Computed values

Calculations on an In-for-Mg substitution (In(Mg)) (12-fold site) in Mg2Rh (P-62m) (1 in every 18 substituted) with DFT-PBEsol yield a density of states within about 0.4 eV of the Fermi level of 0.362 states/eV per atom. Calculations on Ga5AlN3As3 (P31m) with BEEF-vdW yield a density of states within about 0.4 eV of the Fermi level of 0.160 states/eV per atom. With PET-OMAD-S+D3(BJ) (machine-learned potential), we obtain for RbLi2BrCl2 (Immm) a volume of 22.5 Å³ per atom. Calculations on a neutral Al-on-Ru antisite (next to 8 Al, 1 Co and 5 Ru) in Ru2CoCu2Al5 (P4mm) (40-atom cell, from the pure elements) with DFT (r2SCAN) yield a formation energy of 0.39 eV. Calculations on a neutral B interstitial (B(i)) in BaB6 (Pm-3m) (calculated in a cell of 28 atoms) with DFT (r2SCAN) yield a calculated gap between filled and empty levels of 0.000 eV. With DFT-PBEsol, we obtain for the Cr3Si4(110) surface (I4/mmm) (10.7 Å slab) a surface energy of 2.06 J/m². With DFT (r2SCAN), we obtain for the neutral O vacancy (V(O)) (site 2 of 3) in Ba2LaRuO6 (P-1) (calculated in a cell of 30 atoms) (remark: not the ground state) a largest shift of a host atom of 0.951 Å. With r2SCAN+D3(BJ), we obtain for TaPt2S3Se3 (P3m1) a density of states within about 0.4 eV of the Fermi level of 0.230 states/eV per atom. Calculations on a Re-for-In substitution (Re(In)) in InAs (x_Re = 12.5%) with hybrid DFT (HSE06) yield a calculated widest gap near the Fermi level of 0.440 eV and a calculated gap between filled and empty levels of 0.000 eV. As measured, undoped InAs (zincblende, F-43m) has a band gap of 0.35 eV (300 K). With hybrid DFT (HSE06), we obtain for neutral H at an interstitial site (H(i)) in Ba3Ga2 (P4/mbm) (calculated in a cell of 40 atoms) a density of states within about 0.4 eV of the Fermi level of 0.891 states/eV per atom. Calculations on the Y2CuGa(110) surface (P4/mmm) (9.7 Å slab) with MACE-MPA-0 (machine-learned potential) yield a surface energy of 1.01 J/m². With WC, we obtain for the C40 TiSi2(0001) surface (8.7 Å slab) (remark: doubtful: it includes the strain energy of another functional's geometry) a surface energy of 1.99 J/m². Calculations on Fe6AlGaSi4 (P6/mmm) with DFT-PBEsol yield a volume of 13.0 Å³ per atom. With HISS, we obtain for a (100)-oriented film of Ba2MgF6 (thickness: approx. 8 Å, indexing: ordered cell) an electron affinity of 1.03 eV. With DFT-PBEsol, we obtain for Ag substituting for Pd (13-fold site) in Pd6Sn2Te (P-62m) (1 in 18) a density of states within about 0.4 eV of the Fermi level of 0.361 states/eV per atom. With DFT (r2SCAN), we obtain for a neutral Te vacancy (site 2 of 2) in Cd2SeTe (Cm) (32-atom cell, from the pure elements) a formation energy of 2.60 eV. With HISS, we obtain for the Ti3Nb2C4(001) surface (C2/m) (6.5 Å slab) (remark: doubtful: it includes the strain energy of another functional's geometry) a surface energy of 2.76 J/m². Calculations on the Fe2HfF8(110) surface (I-42m) (10.4 Å slab) with r2SCAN+rVV10 yield a calculated band gap of 0.56 eV. With r2SCAN+rVV10, we obtain for the (010) surface of RbSr2TaO5 (Immm) (12.5 Å film) an electron affinity of 2.71 eV. Calculations on a neutral Zn-on-Y antisite in Y2CoZn (Fm-3m) (32-atom cell) with LDA (VWN) yield a density of states within about 0.4 eV of the Fermi level of 0.806 states/eV per atom, a net spin moment of the cell of 0.000 μB and a largest spin moment on one atom of 0.000 μB. With hybrid DFT (HSE06), we obtain for ZrTiCo2Ge2 (Cm) a calculated band gap of 0.00 eV. With DFT-PBEsol, we obtain for the CrFe5Al4(101) surface (P4/mmm) (11.0 Å slab) (remark: doubtful) a magnetic moment of 0.38 μB per atom. With GAM, we obtain for a Tl-for-Hg substitution (Tl(Hg)) (site 2 of 2) in Hg3ZnSe4 (I-42m) (1 in every 12 substituted) a substitution energy of 0.00 eV. Calculations on a (10-10)-oriented film of Mn2Ge (~14 Å thick) with DFT (LDA) yield a density of states within about 0.2 eV of the Fermi level of 1.132 states/eV per atom, a spin polarisation near the Fermi level of -7.59 % and a largest spin moment on one atom of 3.201 μB.